Computed values

formula & case & functional & remark & result \\
\hline
(33-65) symmetric tilt boundary about the [1-100] axis in hexagonal close-packed Ru & - & r2SCAN meta-GGA & - & largest cavity radius, center to nearest nucleus 2.12 Å \\
β-Sn (301)[010] symmetric tilt grain boundary & - & r2SCAN meta-GGA & r2SCAN puts another bulk phase lower; may depend on the cell's size & largest cavity radius, center to nearest nucleus 2.34 Å \\
the (11-23)[1-100] symmetric tilt grain boundary in hcp Os & - & r2SCAN meta-GGA & - & largest cavity radius, center to nearest nucleus 2.10 Å \\
Σ21 (111) twist grain boundary in diamond-cubic C & - & r2SCAN meta-GGA & - & largest cavity radius, center to nearest nucleus 1.76 Å \\
(121) twin boundary of TiSi$_{2}$ in its C54 structure & with a the shortest axis and c the longest & r2SCAN meta-GGA & - & largest cavity radius, center to nearest nucleus 2.17 Å \\
(41-54) twin boundary in TaN of WC structure type & - & r2SCAN meta-GGA & a lower structure may exist & largest cavity radius, center to nearest nucleus 2.16 Å \\
(221) twin boundary in NiSi of MnP structure type & - & r2SCAN meta-GGA & a lower structure may exist & largest cavity radius, center to nearest nucleus 2.20 Å \\
bcc Mo Σ25(534)[11-2] symmetrical tilt grain boundary & - & r2SCAN meta-GGA & - & largest cavity radius, center to nearest nucleus 2.09 Å \\
Σ29 (423)[11-2] symmetric tilt grain boundary in L12 Al3Sc & - & r2SCAN meta-GGA & - & largest cavity radius, center to nearest nucleus 2.39 Å \\
Σ57 (227)[1-10] symmetric tilt grain boundary in fcc Ir & - & r2SCAN meta-GGA & - & largest cavity radius, center to nearest nucleus 2.14 Å \\
(20-23) twin boundary in MoP of WC structure type & - & r2SCAN meta-GGA & - & largest cavity radius, center to nearest nucleus 2.14 Å \\
asymmetric 48.6° grain boundary (2 -5 0)/(-14 -1 8) (Σ87) in CsCl-type NiAl & - & r2SCAN meta-GGA & - & radius of the largest sphere containing no nuclei 2.10 Å \\
the Σ41 (443)[1-10] symmetric tilt grain boundary in CsCl-type RuAl & - & r2SCAN meta-GGA & - & largest cavity radius, center to nearest nucleus 2.10 Å \\
fcc Rh Σ3 (112)[1-10] symmetric tilt grain boundary & - & r2SCAN meta-GGA & - & largest cavity radius, center to nearest nucleus 2.03 Å \\
asymmetric 52.2° grain boundary (3 -4 0)/(2 -11 10) (Σ75) in bcc W & - & r2SCAN meta-GGA & - & radius of the largest sphere containing no nuclei 2.26 Å \\
Σ33 [1-10] symmetrical tilt boundary with a (554) boundary plane in f.c.c. copper & - & r2SCAN meta-GGA & may depend on the cell's size & largest cavity radius, center to nearest nucleus 1.99 Å \\
the Σ73 (1 1 12)[1-10] symmetric tilt grain boundary in bcc Ta & - & r2SCAN meta-GGA & - & largest cavity radius, center to nearest nucleus 2.06 Å \\
antiphase boundary on (0 0 1) with displacement vector 1/2[1 0 0] in fluorite NiSi2 & - & r2SCAN meta-GGA & - & radius of the largest sphere containing no nuclei 2.33 Å \\
Σ61 (650)[001] symmetric tilt grain boundary in fcc Al & - & r2SCAN meta-GGA & - & largest cavity radius, center to nearest nucleus 2.27 Å \\
the Σ9 (111)/(-1-15)[1-10] asymmetric tilt grain boundary in rock-salt TiC & - & r2SCAN meta-GGA & - & largest cavity radius, center to nearest nucleus 2.06 Å \\
the asymmetric 48.9° grain boundary (1 -4 0)/(-10 -2 7) (Σ51) in CsCl-type IrAl & - & r2SCAN meta-GGA & - & radius of the largest sphere containing no nuclei 2.27 Å \\
the Σ3 (0001) twin boundary in corundum Al2O3 & - & r2SCAN meta-GGA & - & largest cavity radius, center to nearest nucleus 1.94 Å \\
Σ83 (119)[1-10] symmetric tilt grain boundary in rock-salt HfN & - & r2SCAN meta-GGA & may depend on the cell's size & largest cavity radius, center to nearest nucleus 2.33 Å \\
(10-11) symmetric tilt boundary about the [1-210] axis in hexagonal close-packed Re & - & r2SCAN meta-GGA & - & largest cavity radius, center to nearest nucleus 1.95 Å \\